Compound & Space group & Case & Functional & Remark & Result & experimental value \\
\hline
polar orthorhombic (Pca21) Hf0.5Zr0.5O2 with Gd on 12.5% of the cation sites, Ti on 6.25% of the cation sites and compensating vacancies on 3.12% of the O sites & - & stress-free, one quasi-random Hf13Zr13Gd4Ti2O62 cell & HSE & not checked against measurements; the polar phase is strongly distorted & unit-cell edge length a 5.232 angstrom; b-axis lattice parameter 5.104 angstrom; unit-cell parameter c 5.111 angstrom & - \\
polar o-HfO$_{2}$ co-doped on the cation sublattice with Y (6.25%) and Nb (6.25%) & - & (001) film, biaxial strain ε = -2%, one quasi-random cation arrangement in a Hf$_{28}$Y$_{2}$Nb$_{2}$O$_{64}$ cell & r²SCAN & not checked against measurements & unit-cell edge length a 5.152 angstrom; b-axis lattice parameter 4.942 angstrom; unit-cell parameter c 5.138 angstrom & - \\
rutile TiO2 with 1 S for O in 8 formula units & - & stress-free, space group Cm, the ideal rutile cell's axes a ≤ b & GGA-PBEsol & not checked against measurements & unit-cell edge length a 4.731 angstrom; unit cell parameter b 4.752 angstrom; c-axis length 2.964 angstrom; V/Z 33.23 Å^3; max. cell-angle deviation from 90° 4.2 ° & - \\
wurtzite AlN with B on 8.33% of the cation sites and Gd on 8.33% of the cation sites & - & stress-free, one quasi-random Al40B4Gd4N48 cell & GGA-PBEsol & not checked against measurements & unit-cell edge length a 3.147 angstrom; unit-cell parameter c 4.963 angstrom & - \\
layered hexagonal (held flat) AlN with Gd on 41.7% of the cation sites & - & stress-free, one quasi-random Al28Gd20N48 cell & r2SCAN+rVV10 & not checked against measurements & unit-cell edge length a 3.603 angstrom; unit-cell parameter c 4.735 angstrom & - \\
polar orthorhombic HfO$_{2}$ (space group 29) with cation-site La at 12.5% and compensating O vacancies on 3.12% of the O sublattice & - & (001) film, biaxial strain ε = -2%, one quasi-random cation arrangement in a Hf$_{28}$La$_{4}$O$_{62}$ cell & r²SCAN & not checked against measurements; the polar phase is strongly distorted & unit-cell edge length a 5.184 angstrom; b-axis lattice parameter 5.005 angstrom; unit-cell parameter c 5.231 angstrom & - \\
(Ga + Mo)-doped rutile TiO$_{2}$ (8-f.u. cell, Ti sites substituted with 2 Ga and 1 Mo) & - & lowest-energy atomic arrangement found, Imm2 after optimization at zero stress, referred to ideal rutile axes a ≤ b & DFT-LDA & not checked against measurements & unit-cell edge length a 4.561 angstrom; unit cell parameter b 4.561 angstrom; c-axis length 2.932 angstrom; V/Z 30.49 Å^3; max. cell-angle deviation from 90° 1.3 ° & - \\
perovskite SrHfO3 with 1 Mg for Hf and 2 La for Sr in 8 formula units & - & lowest arrangement found, stress-free, space group P1, pseudocubic axes a ≤ b ≤ c & r2SCAN+rVV10 & not checked against measurements & unit-cell edge length a 4.060 angstrom; unit cell parameter b 4.064 angstrom; c-axis length 4.064 angstrom; V/Z 67.06 Å^3; mean bridging-anion bond angle between neighbouring octahedra 155.5 °; max. cell-angle deviation from 90° 0.5 ° & - \\
180° polarization domain wall on (10$\bar{1}$0) in wurtzite-structure Al$_{0.833}$Mg$_{0.083}$Hf$_{0.083}$N & - & zigzag IDB*, single disorder realization, 216 sites & r2SCAN+rVV10 & - & monodomain lattice parameter a 3.170 angstrom; c$_{single}$-domain 5.002 angstrom & - \\
B2 ScZn & Pm$\bar{3}$m & - & GGA-PBEsol & - & lattice parameter along the a axis 3.301 angstrom & a = 3.35 Å (CsCl type, 298 K) \\
wz-AlN:Zn,V with 4.17% Zn and 2.08% V as percentages of all cation sites & - & cell and ions relaxed to zero stress, single Al$_{45}$Zn$_{2}$VN$_{48}$ SQS cell & HSE & not checked against measurements & unit-cell edge length a 3.114 angstrom; unit-cell parameter c 4.980 angstrom & - \\
In-doped wurtzite AlN with In on 33.3% of cation sites & - & (0001) film, biaxial strain ε = -2%, one quasi-random cation arrangement in an Al$_{32}$In$_{16}$N$_{48}$ cell & GGA-PBEsol & not checked against measurements & unit-cell edge length a 3.181 angstrom; unit-cell parameter c 5.302 angstrom & - \\